Simulation summary

LuZrRhZn (P4/nmm)
functional: r2SCAN
modulus of rigidity (G): 31 GPa
Young's modulus: 85 GPa

C₃Cr₂Ho₂ (C2/m, #12)
functional: PBE
modulus of rigidity (G): 69.8 GPa
Young's modulus: 183 GPa

CdCl₂P₄Si₄ (P3̄m1, #164)
functional: r2SCAN+rVV10
modulus of rigidity (G): 24 GPa
Young's modulus: 58 GPa

YAu8 (P-31m)
functional: r2SCAN
modulus of rigidity (G): 13 GPa
Young's modulus: 36 GPa

Be₄O₇Y₂ (P4̄, #81)
functional: r2SCAN
modulus of rigidity (G): 83 GPa
Young's modulus: 210 GPa

BaGe₂P₂ (I4₁/amd, #141)
functional: r2SCAN
modulus of rigidity (G): 38 GPa
Young's modulus: 92 GPa

Al₂LaZn₂ (I4/mmm, #139)
functional: r2SCAN
modulus of rigidity (G): 54 GPa
Young's modulus: 134 GPa

C₄TaTi₂V (I4/mmm, #139)
functional: r2SCAN
modulus of rigidity (G): 218 GPa
Young's modulus: 524 GPa

wurtzite InSb (P6₃mc, #186)
functional: r2SCAN+rVV10
modulus of rigidity (G): 22 GPa
Young's modulus: 57 GPa
experimental value: InSb (zincblende, F-43m): shear modulus 24.2 GPa (isotropic polycrystal average), Young's modulus 61.9 GPa (isotropic polycrystal average)

Cl₅HgRb₃ (Fm3̄m, #225)
functional: r2SCAN+rVV10
modulus of rigidity (G): 3 GPa
Young's modulus: 8 GPa

CdPbPo₂ (P2₁2₁2₁, #19)
functional: r2SCAN+rVV10
modulus of rigidity (G): 14 GPa
Young's modulus: 35 GPa

BaRh₂Sn₂ (P4/nmm, #129), NSP calculation
functional: r2SCAN
modulus of rigidity (G): 25 GPa
Young's modulus: 70 GPa

alpha-quartz SiO2 (P3221)
functional: r2SCAN
modulus of rigidity (G): 44 GPa
Young's modulus: 96 GPa
experimental value: shear modulus 29.47 GPa (quartz, single crystal, for shear mode of quartz microbalance plate, not isotropic average), Young's modulus 76 GPa (quartz, single crystal, whisker, tensile along whisker axis)

B₂V (P6₃/mmc, #194)
functional: r2SCAN
modulus of rigidity (G): 244.3 GPa
Young's modulus: 565 GPa
experimental value: B2V (P6/mmm): Young's modulus 510 GPa

Te₃Tm₂ (Fddd, #70)
functional: r2SCAN+rVV10
modulus of rigidity (G): 26 GPa
Young's modulus: 64 GPa

Heusler MgNi₂Sn
functional: r2SCAN
modulus of rigidity (G): 55 GPa
Young's modulus: 144 GPa

antifluorite Be2B (Fm-3m)
functional: r2SCAN
modulus of rigidity (G): 120 GPa
Young's modulus: 283 GPa
experimental value: shear modulus 123 GPa (ceramic, ultrasonic velocity)

Ga₄Hf₄TaY (P4/m, #83)
functional: r2SCAN
modulus of rigidity (G): 70 GPa
Young's modulus: 176 GPa

InLu₂ (Pnma, #62)
functional: r2SCAN
modulus of rigidity (G): 24 GPa
Young's modulus: 64 GPa

Mg₂RuZn (F4̄3m, #216)
functional: r2SCAN
modulus of rigidity (G): 34 GPa
Young's modulus: 91 GPa

YSbO4 (P2/c)
functional: r2SCAN
modulus of rigidity (G): 71 GPa
Young's modulus: 179 GPa

Ga₂HfIr (Cmcm, #63)
functional: r2SCAN
modulus of rigidity (G): 63 GPa
Young's modulus: 168 GPa

Cs2TlTaSe4 (I-42m)
functional: r2SCAN+rVV10
modulus of rigidity (G): 5 GPa
Young's modulus: 13 GPa

ZrIrGa2 (Cmcm)
functional: r2SCAN
modulus of rigidity (G): 65 GPa
Young's modulus: 171 GPa

B₄Cr₅Mn (P4/m, #83), NSP calculation
functional: PBE
modulus of rigidity (G): 200 GPa
Young's modulus: 493 GPa

Ir2Cu (P-6m2)
functional: r2SCAN
modulus of rigidity (G): 137 GPa
Young's modulus: 354 GPa

CaAuGa (Pnma)
functional: r2SCAN
modulus of rigidity (G): 30 GPa
Young's modulus: 78 GPa

CaPt2B (P6222)
functional: r2SCAN
modulus of rigidity (G): 44 GPa
Young's modulus: 119 GPa

OsPV (Pnma, #62)
functional: r2SCAN
modulus of rigidity (G): 132 GPa
Young's modulus: 333 GPa

BiRhTb (F4̄3m, #216)
functional: r2SCAN
modulus of rigidity (G): 38 GPa
Young's modulus: 102 GPa

C₂CeW (Pnma, #62)
functional: r2SCAN
modulus of rigidity (G): 124.4 GPa
Young's modulus: 314 GPa

F₆VZr (Fm3̄m, #225)
functional: PBE
modulus of rigidity (G): 34 GPa
Young's modulus: 89 GPa